formula	symmetry	system	method	remark	hole effective mass (harmonic mean over directions) [m₀]
SnC2O4	C2/c	-1% biaxial strain in the (001) plane	r2SCAN+rVV10	doubtful	1.505